Simulation summary

r²SCAN gives the asymmetric 67° grain boundary (0 1 -3)/(-3 -2 3) in D023 Al3Zr a V<sub>exc</sub> per unit area of 0.35 angstrom, a shortest Al–Al interatomic distance of 2.45 angstrom, a min. Al-Zr interatomic distance, d<sub>min</sub> of 2.73 angstrom and a shortest Zr–Zr interatomic distance of 3.10 angstrom. r²SCAN gives the asymmetric 40.5° grain boundary (5 -14 3)/(-5 -13 6) (Σ23) in bcc Nb (remark: may depend on the cell's size) a V<sub>exc</sub> per unit area of 0.17 angstrom and a shortest Nb–Nb interatomic distance of 2.53 angstrom. r²SCAN predicts that the Al-rich antiphase boundary on (1 0 0) with displacement vector 1/2[1 -1 0] in L12 Al3Lu has an excess volume per area (against the perfect crystal with as many atoms) of -0.05 Å, a shortest Al–Al interatomic distance of 2.82 angstrom, a min. Al-Lu interatomic distance, d<sub>min</sub> of 2.94 angstrom and a shortest Lu–Lu interatomic distance of 4.16 angstrom. r²SCAN predicts that an Os-rich APB in CsCl-structure OsAl, boundary plane (1 0 0), APB vector 1/2[1 -1 1] has an excess volume per area (against the perfect crystal with as many atoms) of 0.21 Å, a shortest Al–Al interatomic distance of 2.91 angstrom, a min. Al-Os interatomic distance, d<sub>min</sub> of 2.54 angstrom and a shortest Os–Os interatomic distance of 2.65 angstrom. r²SCAN predicts that the asymmetric 40.5° grain boundary (5 -14 3)/(-5 -13 6) (Σ23) in CsCl-type ScAl (remark: may depend on the cell's size) has a V<sub>exc</sub> per unit area of 0.37 angstrom, a shortest Al–Al interatomic distance of 2.55 angstrom, a min. Al-Sc interatomic distance, d<sub>min</sub> of 2.68 angstrom and a shortest Sc–Sc interatomic distance of 3.02 angstrom. r²SCAN gives the asymmetric 33.6° grain boundary (-2 -13 5)/(-3 -3 2) (Σ33) in bcc Ta (remark: a lower structure may exist) a V<sub>exc</sub> per unit area of 0.27 angstrom and a shortest Ta–Ta interatomic distance of 2.66 angstrom. r²SCAN gives the asymmetric 43.1° grain boundary (3 -15 5)/(13 -9 3) (Σ37) in CsCl-type RuAl a V<sub>exc</sub> per unit area of 0.32 angstrom, a shortest Al–Al interatomic distance of 2.46 angstrom, a min. Al-Ru interatomic distance, d<sub>min</sub> of 2.32 angstrom and a shortest Ru–Ru interatomic distance of 2.41 angstrom. r²SCAN gives the asymmetrical (-1 1 0)/(0 0 -1) tilt grain boundary formed by a 90.0° relative rotation around [110] in the CsCl-type phase of NiAl a V<sub>exc</sub> per unit area of 0.36 angstrom, a shortest Al–Al interatomic distance of 2.58 angstrom, a min. Al-Ni interatomic distance, d<sub>min</sub> of 2.25 angstrom and a shortest Ni–Ni interatomic distance of 2.33 angstrom.